With r2SCAN, we obtain for Y2Pt2Ga (space group Immm) (remark: metallic, and in good metals electrons carry most of the heat) a bulk over shear modulus of 3.06, a longitudinal sound speed of 4.14 km/s, a transverse sound speed of 1.97 km/s, a mean sound speed of 2.22 km/s, a Debye temperature of 241 K and a minimum lattice thermal conductivity of 0.60 W/(m K).

Calculations on Ca4PdPt3 (space group P4/mmm) with r2SCAN (remark: metallic, and in good metals electrons carry most of the heat) yield a bulk over shear modulus of 2.75, a longitudinal sound speed of 3.63 km/s, a transverse sound speed of 1.80 km/s, a mean sound speed of 2.02 km/s, a Debye temperature of 218 K and a minimum lattice thermal conductivity of 0.53 W/(m K).

With r2SCAN, we obtain for VFe4Al3 (space group P4/mmm) (remark: metallic, and in good metals electrons carry most of the heat) a bulk over shear modulus of 1.16, a longitudinal sound speed of 6.71 km/s, a transverse sound speed of 4.25 km/s, a mean sound speed of 4.67 km/s, a Debye temperature of 609 K and a minimum lattice thermal conductivity of 1.6 W/(m K).

Calculations on NiPt4Cu (space group P4/mmm) with r2SCAN (remark: metallic, and in good metals electrons carry most of the heat) yield a bulk over shear modulus of 2.74, a longitudinal sound speed of 4.47 km/s, a transverse sound speed of 2.22 km/s, a mean sound speed of 2.49 km/s, a Debye temperature of 308 K and a minimum lattice thermal conductivity of 0.85 W/(m K).

With r2SCAN, we obtain for LiMg4Ru2H13 (space group P63/mmc) a bulk over shear modulus of 1.44, a longitudinal sound speed of 6.46 km/s, a transverse sound speed of 3.88 km/s, a mean sound speed of 4.29 km/s, a Debye temperature of 623 K and a minimum lattice thermal conductivity of 1.9 W/(m K).

With r2SCAN, we obtain for Sr2ScGaO5 (space group Cmc21) a bulk over shear modulus of 1.80, a longitudinal sound speed of 5.48 km/s, a transverse sound speed of 3.09 km/s, a mean sound speed of 3.44 km/s, a Debye temperature of 429 K and a minimum lattice thermal conductivity of 1.1 W/(m K).

Calculations on Lu5Y11O24 (space group P1) with r2SCAN yield a bulk over shear modulus of 2.24, a longitudinal sound speed of 6.21 km/s, a transverse sound speed of 3.28 km/s, a mean sound speed of 3.67 km/s, a Debye temperature of 447 K and a minimum lattice thermal conductivity of 1.2 W/(m K).

With r²SCAN+rVV10, we obtain for C20H10La2O18 (space group P-1) a bulk over shear modulus of 2.58, a longitudinal sound speed of 5.25 km/s, a transverse sound speed of 2.65 km/s, a mean sound speed of 2.97 km/s, a Debye temperature of 401 K and a minimum lattice thermal conductivity of 1.2 W/(m K).

With r2SCAN, we obtain for Y2RuGa3 (space group R-3m) (remark: metallic, and in good metals electrons carry most of the heat) a bulk over shear modulus of 1.81, a longitudinal sound speed of 5.10 km/s, a transverse sound speed of 2.88 km/s, a mean sound speed of 3.20 km/s, a Debye temperature of 360 K and a minimum lattice thermal conductivity of 0.86 W/(m K).

With r²SCAN+U, we obtain for NiCrO3 (space group P-1) a bulk over shear modulus of 2.05, a longitudinal sound speed of 7.83 km/s, a transverse sound speed of 4.26 km/s, a mean sound speed of 4.75 km/s, a Debye temperature of 666 K and a minimum lattice thermal conductivity of 2.0 W/(m K).

With r2SCAN, we obtain for Ni2Pd4P3 (space group Amm2) (remark: metallic, and in good metals electrons carry most of the heat) a bulk over shear modulus of 5.73, a longitudinal sound speed of 4.70 km/s, a transverse sound speed of 1.77 km/s, a mean sound speed of 2.01 km/s, a Debye temperature of 253 K and a minimum lattice thermal conductivity of 0.82 W/(m K).

With r2SCAN, we obtain for Pt2SbS4 (space group I41/a) (remark: metallic, and in good metals electrons carry most of the heat) a bulk over shear modulus of 2.36, a longitudinal sound speed of 4.25 km/s, a transverse sound speed of 2.21 km/s, a mean sound speed of 2.47 km/s, a Debye temperature of 275 K and a minimum lattice thermal conductivity of 0.67 W/(m K).

With r2SCAN, we obtain for Pt5Ga (space group Cmmm) (remark: metallic, and in good metals electrons carry most of the heat) a bulk over shear modulus of 3.89, a longitudinal sound speed of 4.18 km/s, a transverse sound speed of 1.83 km/s, a mean sound speed of 2.06 km/s, a Debye temperature of 249 K and a minimum lattice thermal conductivity of 0.71 W/(m K).

Calculations on Ba6Au5 (space group Immm) with r2SCAN (remark: metallic, and in good metals electrons carry most of the heat) yield a bulk over shear modulus of 2.42, a longitudinal sound speed of 2.45 km/s, a transverse sound speed of 1.27 km/s, a mean sound speed of 1.42 km/s, a Debye temperature of 129 K and a minimum lattice thermal conductivity of 0.26 W/(m K).

Calculations on Y3Ag4SnS8 (space group R-3m) with r2SCAN (remark: metallic, and in good metals electrons carry most of the heat) yield a bulk over shear modulus of 3.46, a longitudinal sound speed of 4.32 km/s, a transverse sound speed of 1.98 km/s, a mean sound speed of 2.23 km/s, a Debye temperature of 239 K and a minimum lattice thermal conductivity of 0.60 W/(m K).

With r2SCAN, we obtain for NaBH4 (space group Pnma) a bulk over shear modulus of 1.68, a longitudinal sound speed of 5.77 km/s, a transverse sound speed of 3.32 km/s, a mean sound speed of 3.69 km/s, a Debye temperature of 530 K and a minimum lattice thermal conductivity of 1.6 W/(m K).

With r2SCAN, we obtain for Ca4CuIn3 (space group P4/mmm) (remark: metallic, and in good metals electrons carry most of the heat) a bulk over shear modulus of 1.85, a longitudinal sound speed of 3.89 km/s, a transverse sound speed of 2.18 km/s, a mean sound speed of 2.43 km/s, a Debye temperature of 242 K and a minimum lattice thermal conductivity of 0.51 W/(m K).

Calculations on CaYNi4P4 (space group P4/mmm) with r2SCAN (remark: metallic, and in good metals electrons carry most of the heat) yield a bulk over shear modulus of 1.62, a longitudinal sound speed of 6.64 km/s, a transverse sound speed of 3.86 km/s, a mean sound speed of 4.29 km/s, a Debye temperature of 530 K and a minimum lattice thermal conductivity of 1.4 W/(m K).

Calculations on Mn4O7 (space group P-1) with r²SCAN+U yield a bulk over shear modulus of 2.29, a longitudinal sound speed of 7.49 km/s, a transverse sound speed of 3.94 km/s, a mean sound speed of 4.40 km/s, a Debye temperature of 608 K and a minimum lattice thermal conductivity of 1.8 W/(m K).

With r²SCAN+rVV10, we obtain for Na2In2SeS3 (space group C2) a bulk over shear modulus of 3.55, a longitudinal sound speed of 3.30 km/s, a transverse sound speed of 1.49 km/s, a mean sound speed of 1.68 km/s, a Debye temperature of 168 K and a minimum lattice thermal conductivity of 0.39 W/(m K).

With r2SCAN, we obtain for Bi4MgO9 (space group P2/c) a bulk over shear modulus of 2.50, a longitudinal sound speed of 4.09 km/s, a transverse sound speed of 2.09 km/s, a mean sound speed of 2.34 km/s, a Debye temperature of 288 K and a minimum lattice thermal conductivity of 0.78 W/(m K).

With r2SCAN, we obtain for Pd6In2As (space group P-62m) (remark: metallic, and in good metals electrons carry most of the heat) a bulk over shear modulus of 4.28, a longitudinal sound speed of 4.20 km/s, a transverse sound speed of 1.77 km/s, a mean sound speed of 2.00 km/s, a Debye temperature of 235 K and a minimum lattice thermal conductivity of 0.67 W/(m K).

With r2SCAN, we obtain for K2Cu3Ge5O14 (space group P-1) a bulk over shear modulus of 1.79, a longitudinal sound speed of 4.90 km/s, a transverse sound speed of 2.77 km/s, a mean sound speed of 3.08 km/s, a Debye temperature of 385 K and a minimum lattice thermal conductivity of 1.0 W/(m K).

Calculations on V2Ru3Ir (space group P2/m) with r2SCAN (remark: metallic, and in good metals electrons carry most of the heat) yield a bulk over shear modulus of 2.25, a longitudinal sound speed of 6.23 km/s, a transverse sound speed of 3.29 km/s, a mean sound speed of 3.68 km/s, a Debye temperature of 459 K and a minimum lattice thermal conductivity of 1.3 W/(m K).

Calculations on KTiCl3 (space group P1) with r²SCAN+U+rVV10 yield a bulk over shear modulus of 1.94, a longitudinal sound speed of 3.37 km/s, a transverse sound speed of 1.86 km/s, a mean sound speed of 2.07 km/s, a Debye temperature of 209 K and a minimum lattice thermal conductivity of 0.45 W/(m K).

With r²SCAN+rVV10, we obtain for InSb3Se6 (space group P21/m) a bulk over shear modulus of 1.61, a longitudinal sound speed of 2.93 km/s, a transverse sound speed of 1.71 km/s, a mean sound speed of 1.90 km/s, a Debye temperature of 187 K and a minimum lattice thermal conductivity of 0.39 W/(m K).

Calculations on C5H6N6S4 (space group P-1) with r²SCAN+rVV10 yield a bulk over shear modulus of 2.13, a longitudinal sound speed of 3.67 km/s, a transverse sound speed of 1.97 km/s, a mean sound speed of 2.20 km/s, a Debye temperature of 288 K and a minimum lattice thermal conductivity of 0.82 W/(m K).

With r2SCAN, we obtain for La5CoAl2 (space group Pbam) (remark: metallic, and in good metals electrons carry most of the heat) a bulk over shear modulus of 2.85, a longitudinal sound speed of 3.22 km/s, a transverse sound speed of 1.58 km/s, a mean sound speed of 1.77 km/s, a Debye temperature of 170 K and a minimum lattice thermal conductivity of 0.37 W/(m K).

With r²SCAN+rVV10, we obtain for C11H11N3O4 (space group P-1) a bulk over shear modulus of 2.05, a longitudinal sound speed of 4.21 km/s, a transverse sound speed of 2.29 km/s, a mean sound speed of 2.55 km/s, a Debye temperature of 371 K and a minimum lattice thermal conductivity of 1.2 W/(m K).

Calculations on Mg2NiZn3 (space group R-3m) with r2SCAN (remark: metallic, and in good metals electrons carry most of the heat) yield a bulk over shear modulus of 1.50, a longitudinal sound speed of 5.59 km/s, a transverse sound speed of 3.32 km/s, a mean sound speed of 3.68 km/s, a Debye temperature of 445 K and a minimum lattice thermal conductivity of 1.1 W/(m K).

With r2SCAN, we obtain for NdCrAsO (space group P4/nmm) (remark: metallic, and in good metals electrons carry most of the heat) a bulk over shear modulus of 2.08, a longitudinal sound speed of 4.52 km/s, a transverse sound speed of 2.45 km/s, a mean sound speed of 2.73 km/s, a Debye temperature of 310 K and a minimum lattice thermal conductivity of 0.76 W/(m K).

Calculations on La3RhPt2In3 (space group P-62m) with r2SCAN (remark: metallic, and in good metals electrons carry most of the heat) yield a bulk over shear modulus of 3.09, a longitudinal sound speed of 3.67 km/s, a transverse sound speed of 1.74 km/s, a mean sound speed of 1.96 km/s, a Debye temperature of 203 K and a minimum lattice thermal conductivity of 0.48 W/(m K).